Within r²SCAN, CeNi2P2 (I4/mmm) (remark: doubtful: the average over energy may be far from the value at the Fermi level itself, and can even change the other way) is found to have a density of states within about 0.4 eV of the Fermi level of 1.519 states/eV per atom.